DFT results

1. Ba2VN3 [Cmcm, No. 63], neutral Vac_Ba, 36-site supercell, all Δμ = 0 relative to the elemental phases: r2SCAN+rVV10 defect formation energy 5.01 eV
2. CaAg4P2 [Cmmm, No. 65], neutral V_Ag (12-fold site), 35-site supercell, all Δμ = 0 relative to the elemental phases: r2SCAN defect formation energy 0.43 eV
3. TiTa2Ru6Al3 [P-3m1], neutral Ru vacancy (next to 4 Al and 4 Ta), 36-atom cell, from the pure elements: PBEsol defect formation energy 2.83 eV
4. ZrAu6Ag [C2/m], neutral Au vacancy (next to 1 Ag, 8 Au and 3 Zr), 32-atom cell, from the pure elements: r2SCAN defect formation energy 0.93 eV
5. RhPt [I4_1/amd, No. 141], neutral Pt_Rh, Pt-rich limit, 32-atom supercell: rev-vdW-DF2 (remark: doubtful: it includes the strain energy of another functional's geometry) defect formation energy 0.05 eV
6. Ti6AuAs2 [P31m, No. 157], neutral Ti_As, 27-site supercell, all Δμ = 0 relative to the elemental phases: r2SCAN defect formation energy 3.90 eV
7. Ba4Ca5 [I4/mmm, No. 139], neutral V_Ca (next to 6 Ba and 6 Ca), Ca-rich limit, 27-atom supercell: HSE06 (remark: doubtful: it includes the strain energy of another functional's geometry) defect formation energy 0.88 eV
8. NiZnGa [P4_2/mmc, No. 131], neutral Ni_Ga, 24-site supercell, all Δμ = 0 relative to the elemental phases: r2SCAN defect formation energy 1.04 eV
9. AuCu7Sn8 [P-3m1, No. 164], neutral V_Cu (site 2 of 4), 48-site supercell, all Δμ = 0 relative to the elemental phases: PBEsol defect formation energy 0.50 eV
10. Rb2SrCaAs2 [P-4m2, No. 115], neutral Rb_Sr, 24-site supercell, all Δμ = 0 relative to the elemental phases: LDA (remark: doubtful: it includes the strain energy of another functional's geometry) defect formation energy 2.55 eV
11. ZrTiV2Si8 [P1, No. 1], neutral Vac_V (10-fold site), 36-site supercell, all Δμ = 0 relative to the elemental phases: r2SCAN defect formation energy 1.48 eV
12. Cd5ZnSe6 [P1, No. 1], neutral V_Se (site 4 of 6), 24-site supercell, all Δμ = 0 relative to the elemental phases: rSCAN (remark: doubtful: it includes the strain energy of another functional's geometry) defect formation energy 3.14 eV
13. Hf3Zr2C2N3 [I4mm, No. 107], neutral V_C (next to 5 Hf and 1 Zr), 50-site supercell, all Δμ = 0 relative to the elemental phases: r2SCAN defect formation energy 1.98 eV
14. Ba2NiTe4O10Cl2 [P-1, No. 2], neutral V_Cl, 38-site supercell, all Δμ = 0 relative to the elemental phases: r2SCAN defect formation energy 3.28 eV
15. Pd3NiSi4 [Pm, No. 6], neutral V_Ni, 32-site supercell, all Δμ = 0 relative to the elemental phases: rev-vdW-DF2 (remark: doubtful: it includes the strain energy of another functional's geometry) defect formation energy 1.75 eV
16. Sc7Hf2 [P-31m, No. 162], neutral H_i, Sc-rich limit, 27-atom supercell: PBEsol defect formation energy -0.93 eV
17. La2ScPt4Ga3 [P-4m2, No. 115], neutral V_Pt (site 2 of 3), 30-site supercell, all Δμ = 0 relative to the elemental phases: HSE06 (remark: doubtful: it includes the strain energy of another functional's geometry) defect formation energy 2.12 eV
18. MnFe4Co3 [R-3m, No. 166], neutral V_Co, 32-site supercell, all Δμ = 0 relative to the elemental phases: r2SCAN defect formation energy 2.50 eV
19. CuGaBr4 [I-4], neutral Br vacancy, 30-atom cell, from the pure elements: PBEsol defect formation energy 2.68 eV
20. Mo2RuNiSi2 [R3m], neutral Ru vacancy, 24-atom cell, from the pure elements: PET-OMat-S (machine-learned potential) defect formation energy 1.62 eV
21. Hg2Zn5Se2Te5 [P1], neutral Zn vacancy (site 5 of 5), 28-atom cell, from the pure elements: HSE06 (remark: doubtful: it includes the strain energy of another functional's geometry) defect formation energy 3.20 eV
22. Mg4RhNi [P4/mmm], neutral Ni vacancy, 24-atom cell, from the pure elements: r2SCAN defect formation energy 0.77 eV
23. SrAs [Immm, No. 71], neutral As_i, Sr-rich limit, 32-atom supercell: vdW-DF-C09 (remark: doubtful: it includes the strain energy of another functional's geometry) defect formation energy 1.88 eV
24. Ag4CuIn [Cm], neutral In vacancy (13-fold site), 36-atom cell, from the pure elements: r2SCAN defect formation energy 0.90 eV
25. InGa2AlSb4 [I-4, No. 82], neutral V_In, 32-site supercell, all Δμ = 0 relative to the elemental phases: PBEsol defect formation energy 2.20 eV
26. Ti3V2CN4 [I4mm, No. 107], neutral Vac_V (next to 6 N), 50-site supercell, all Δμ = 0 relative to the elemental phases: r2SCAN+D3(BJ)-ATM defect formation energy 1.45 eV
27. SrLaPt2P2 [P-3m1, No. 164], neutral V_La, 24-site supercell, all Δμ = 0 relative to the elemental phases: HSE06 (remark: doubtful: it includes the strain energy of another functional's geometry) defect formation energy 6.13 eV
28. Ga2AlP3 [P-4m2, No. 115], neutral Al_Ga (site 2 of 3), 48-site supercell, all Δμ = 0 relative to the elemental phases: LDA (remark: doubtful: it includes the strain energy of another functional's geometry) defect formation energy -0.40 eV
29. Fe4CoPdNi2 [Pm, No. 6], neutral V_Ni (site 4 of 4), 48-site supercell, all Δμ = 0 relative to the elemental phases: SevenNet-l3i5 (machine-learned potential) defect formation energy 1.15 eV
30. elpasolite cesium sodium yttrium chloride, neutral H_i, 30-site supercell, all Δμ = 0 relative to the elemental phases: MACE-MPA-0 (machine-learned potential) defect formation energy 2.50 eV
31. La8PtGe5 [I-4, No. 82], neutral V_La (9-fold site), 28-site supercell, all Δμ = 0 relative to the elemental phases: PBEsol defect formation energy 2.79 eV
32. Au2Cu2Sn [P4/mbm, No. 127], neutral V_Sn, 30-site supercell, all Δμ = 0 relative to the elemental phases: PBEsol (remark: doubtful) defect formation energy 1.35 eV